Calculated properties

a-InGaZnO<sub>4</sub> (low density, 5.24 g/cc), In atom (neighbours O at 2.02, 2.16, 2.20 and 2.38 Å; nearest metal In at 3.11 Å; 2.03 Å from the defect) with the most spin in its sphere at an O vacancy (charge +1; the missing O was bonded to 3 In and 1 Zn; nearest metals In at 1.6 Å, In at 2.0 Å, In at 2.8 Å, Zn at 2.8 Å and Zn at 3.3 Å) by HSE06 on r²SCAN geometries (remark: not checked against measurements; a learned potential made the glass; this method's Ga and In couplings were 30 to 70% too small in two measured radicals; the isotropic part lacks core polarization; this form is never the stable one in HSE06) => A<sub>iso</sub>(¹¹⁵In) 2002 MHz, smallest-magnitude eigenvalue of the In-115 hyperfine matrix 1930 MHz, ¹¹⁵In hyperfine interaction along the principal axis of second-strongest coupling 1933 MHz, A<sub>max</sub>(¹¹⁵In) (hyperfine principal value of largest magnitude) 2142 MHz
amorphous InGaZnO_x (In/Ga/Zn molar ratio 1/1/2), In atom (neighbours O at 2.12, 2.12, 2.34 and 2.35 Å; H at 2.42 Å; nearest metal Zn at 2.84 Å; 1.94 Å from the defect) with the most spin in its sphere at an O vacancy holding one H (charge 0; as H on metal; the missing O was bonded to 1 In and 3 Zn; nearest metals Zn at 1.7 Å, In at 1.9 Å, Zn at 2.1 Å, Zn at 2.6 Å and Zn at 3.5 Å) by DFT-r2SCAN (remark: not checked against measurements; a learned potential made the glass; it may ionize in a larger cell; this method's Ga and In couplings were 30 to 70% too small in two measured radicals; the isotropic part lacks core polarization; this form is never the stable one in HSE06) => A<sub>iso</sub>(¹¹⁵In) 5757 MHz, smallest-magnitude eigenvalue of the In-115 hyperfine matrix 5690 MHz, ¹¹⁵In hyperfine interaction along the principal axis of second-strongest coupling 5693 MHz, A<sub>max</sub>(¹¹⁵In) (hyperfine principal value of largest magnitude) 5889 MHz
amorphous In-Ga-Zn oxide (In:Ga:Zn = 3:1:1), In atom (neighbours O at 2.09, 2.14, 2.16, 2.19 and 2.25 Å; nearest metal In at 3.24 Å; 4.52 Å from the defect) at an O vacancy (charge +1; the missing O was bonded to 1 In and 3 Zn; nearest metals In at 2.1 Å, Zn at 2.2 Å, Zn at 2.5 Å, Zn at 2.7 Å and Zn at 3.3 Å) by LAK on r²SCAN geometries (remark: not checked against measurements; a learned potential made the glass; it may ionize in a larger cell; the isotropic part lacks core polarization; this form is never the stable one in HSE06) => A<sub>iso</sub>(¹¹⁵In) 146 MHz, smallest-magnitude eigenvalue of the In-115 hyperfine matrix 145 MHz, ¹¹⁵In hyperfine interaction along the principal axis of second-strongest coupling 145 MHz, A<sub>max</sub>(¹¹⁵In) (hyperfine principal value of largest magnitude) 149 MHz
amorphous InGaZnO_x (In/Ga/Zn molar ratio 2/3/1), In atom (neighbours O at 2.10, 2.11, 2.14, 2.16, 2.31 and 2.37 Å; nearest metal In at 2.99 Å; 4.02 Å from the defect) at an O vacancy holding one H (charge 0; as H on metal; the missing O was bonded to 2 In, 1 Ga and 1 Zn; nearest metals In at 1.9 Å, In at 2.0 Å, In at 2.6 Å, In at 2.8 Å and Ga at 3.4 Å) by HSE06 on r²SCAN geometries (remark: not checked against measurements; a learned potential made the glass; this method's Ga and In couplings were 30 to 70% too small in two measured radicals; the isotropic part lacks core polarization; this form is never the stable one in HSE06) => A<sub>iso</sub>(¹¹⁵In) 70.8 MHz, smallest-magnitude eigenvalue of the In-115 hyperfine matrix 70.0 MHz, ¹¹⁵In hyperfine interaction along the principal axis of second-strongest coupling 70.2 MHz, A<sub>max</sub>(¹¹⁵In) (hyperfine principal value of largest magnitude) 72.2 MHz
amorphous In-Ga-Zn oxide (In:Ga:Zn = 2:1:2), In atom (neighbours O at 2.07, 2.07, 2.09, 2.21 and 2.41 Å; nearest metal Zn at 2.89 Å; 4.46 Å from the defect) at an O vacancy (charge +1; the missing O was bonded to 1 In and 3 Zn; nearest metals Zn at 1.6 Å, Zn at 1.9 Å, In at 2.5 Å, Zn at 3.2 Å and Zn at 3.5 Å) by HSE06 on r²SCAN geometries (remark: not checked against measurements; a learned potential made the glass; this method's Ga and In couplings were 30 to 70% too small in two measured radicals; the isotropic part lacks core polarization; this form is never the stable one in HSE06) => A<sub>iso</sub>(¹¹⁵In) 68.2 MHz, smallest-magnitude eigenvalue of the In-115 hyperfine matrix 67.0 MHz, ¹¹⁵In hyperfine interaction along the principal axis of second-strongest coupling 67.1 MHz, A<sub>max</sub>(¹¹⁵In) (hyperfine principal value of largest magnitude) 70.5 MHz
amorphous In-Zn oxide (In:Zn = 5:1), In atom (neighbours O at 2.10, 2.12, 2.22, 2.23, 2.31 and 2.46 Å; nearest metal Zn at 3.14 Å; 4.61 Å from the defect) at interstitial H (charge 0; as H on metal; nearest metals Zn at 1.9 Å, Zn at 2.8 Å, Zn at 3.0 Å, In at 3.0 Å and In at 3.1 Å) by LAK on r²SCAN geometries (remark: a learned potential made the glass; the isotropic part lacks core polarization; this form is never the stable one in HSE06) => A<sub>iso</sub>(¹¹⁵In) 43.8 MHz, smallest-magnitude eigenvalue of the In-115 hyperfine matrix 38.9 MHz, ¹¹⁵In hyperfine interaction along the principal axis of second-strongest coupling 39.3 MHz, A<sub>max</sub>(¹¹⁵In) (hyperfine principal value of largest magnitude) 53.1 MHz
amorphous InGaZnO_x (In/Ga/Zn molar ratio 4/2/3), In atom (neighbours O at 2.08, 2.11, 2.16, 2.18 and 2.23 Å; nearest metal In at 3.30 Å; 2.34 Å from the defect) at an O vacancy (charge +1; the missing O was bonded to 4 In; nearest metals In at 2.2 Å, In at 2.3 Å, In at 2.4 Å, In at 2.5 Å and In at 3.2 Å) by LAK on r²SCAN geometries (remark: not checked against measurements; a learned potential made the glass; it may ionize in a larger cell; the isotropic part lacks core polarization; this form is never the stable one in HSE06) => A<sub>iso</sub>(¹¹⁵In) 386 MHz, smallest-magnitude eigenvalue of the In-115 hyperfine matrix 373 MHz, ¹¹⁵In hyperfine interaction along the principal axis of second-strongest coupling 374 MHz, A<sub>max</sub>(¹¹⁵In) (hyperfine principal value of largest magnitude) 412 MHz
non-crystalline In-Ga oxide of metal composition In:Ga = 1:2, In atom (neighbours O at 2.09, 2.14, 2.18, 2.28 and 2.42 Å; nearest metal In at 3.13 Å; 2.01 Å from the defect) at an O vacancy (charge +1; the missing O was bonded to 2 In and 1 Ga; nearest metals Ga at 1.7 Å, In at 2.0 Å, In at 2.3 Å, Ga at 3.4 Å and Ga at 3.4 Å) by HSE06 on r²SCAN geometries (remark: not checked against measurements; a learned potential made the glass; this method's Ga and In couplings were 30 to 70% too small in two measured radicals; the isotropic part lacks core polarization; this form is never the stable one in HSE06) => A<sub>iso</sub>(¹¹⁵In) 1361 MHz, smallest-magnitude eigenvalue of the In-115 hyperfine matrix 1321 MHz, ¹¹⁵In hyperfine interaction along the principal axis of second-strongest coupling 1323 MHz, A<sub>max</sub>(¹¹⁵In) (hyperfine principal value of largest magnitude) 1439 MHz
non-crystalline In-Ga oxide of metal composition In:Ga = 1:1, In atom (neighbours O at 2.07, 2.13, 2.14, 2.31, 2.40 and 2.44 Å; nearest metal In at 3.11 Å; 4.79 Å from the defect) at an O vacancy (charge +1; the missing O was bonded to 3 In; nearest metals In at 2.0 Å, In at 2.0 Å, In at 2.4 Å, Ga at 3.2 Å and In at 3.5 Å) by DFT-r2SCAN (remark: not checked against measurements; a learned potential made the glass; this method's Ga and In couplings were 30 to 70% too small in two measured radicals; the isotropic part lacks core polarization; this form is never the stable one in HSE06) => A<sub>iso</sub>(¹¹⁵In) 124 MHz, smallest-magnitude eigenvalue of the In-115 hyperfine matrix 120 MHz, ¹¹⁵In hyperfine interaction along the principal axis of second-strongest coupling 120 MHz, A<sub>max</sub>(¹¹⁵In) (hyperfine principal value of largest magnitude) 133 MHz
amorphous InGaZnO_x (In/Ga/Zn molar ratio 3/2/1), In atom (neighbours O at 2.03, 2.06, 2.14 and 2.17 Å; nearest metal In at 3.16 Å; 2.7 Å from the defect) at an O vacancy (charge +1; the missing O was bonded to 2 In, 1 Ga and 1 Zn; nearest metals Ga at 2.0 Å, Zn at 2.5 Å, In at 2.7 Å, In at 3.1 Å and In at 3.6 Å) by HSE06 on r²SCAN geometries (remark: not checked against measurements; a learned potential made the glass; it may ionize in a larger cell; this method's Ga and In couplings were 30 to 70% too small in two measured radicals; the isotropic part lacks core polarization; this form is never the stable one in HSE06) => A<sub>iso</sub>(¹¹⁵In) 141 MHz, smallest-magnitude eigenvalue of the In-115 hyperfine matrix 136 MHz, ¹¹⁵In hyperfine interaction along the principal axis of second-strongest coupling 136 MHz, A<sub>max</sub>(¹¹⁵In) (hyperfine principal value of largest magnitude) 151 MHz